Simulation summary

At the DFT (r2SCAN) level, a neutral zirconium vacancy ($\mathrm{V_{Zr}}$) in Pt$_2$IrZr (space group P4/mmm, tetragonal) (32-atom cell) shows a mean outward NN displacement Δr around the defect of -0.050 Å and a greatest distance moved by any host atom of 0.062 Å.
At the DFT-PBEsol level, a (10$\bar{1}$1)-oriented hexagonal La$_2$O$_3$ surface (space group P$\bar{3}$m1, trigonal) (8.9 Å film) shows an ionisation energy of 2.4 eV.
According to hybrid DFT (HSE06), a two-dimensional structure of Ge$_2$Te$_3$ (space group P$\bar{3}$1m, trigonal) (2 layers) has a computed band-gap energy of 0.0 eV.
According to vdW-DF3-opt2, a (101)-oriented Au$_2$SiTe$_4$ surface (space group I$\bar{4}$2m, tetragonal) (15.6 Å film) has a work function Φ of 5.1 eV.
According to PET-MAD-S 1.6 (machine-learned potential), Ti2Pt (space group I4/mmm) has a lowest zone-center optical phonon frequency (negative if imaginary) of 148.3 cm^-1.
According to DFT (r2SCAN), a (100)-oriented Ni$_2$ZrSi$_2$ surface (space group I4/mmm, tetragonal) (11.2 Å film) has a work function Φ of 4.6 eV.
According to PBEsol+DMFT, Ni3TeO6-type WFeMn$_2$O$_6$ has a largest long-lived d-shell local moment in the paramagnetic state of 4.814 Bohr magnetons and a largest instantaneous d-shell magnetic moment of 4.833 Bohr magnetons.
At the DFT-PBEsol level, an aluminum-for-germanium substitution ($\mathrm{Al_{Ge}}$) in ZrSr$_2$GeO$_6$ (space group Fm$\bar{3}$m, cubic) (1 in 4) (remark: doubtful) shows a total spin moment per cell of 0.282 Bohr magnetons and a largest local spin magnetic moment μ$_{spin}$ of 0.024 Bohr magnetons.
According to PBEsol+DMFT, RhPS (space group P2$_1$3, cubic) has a largest long-lived d-shell local moment in the paramagnetic state of 0.000 Bohr magnetons and a largest instantaneous d-shell magnetic moment of 1.174 Bohr magnetons.
At the hybrid DFT (HSE06) level, the (100) surface of YTaGe (space group P4/nmm) (4.0 Å film) shows a work function Φ of 3.3 eV.
According to DFT-PBEsol, a (010)-oriented In$_4$La$_3$Mg$_2$ surface (space group C2/m, monoclinic) (5.0 Å film) has a γ$_{surf}$ of 0.9 J/m^2.
According to vdW-DF2, MoO2 (space group Fm-3m) has a largest local spin magnetic moment μ$_{spin}$ of 1.687 Bohr magnetons.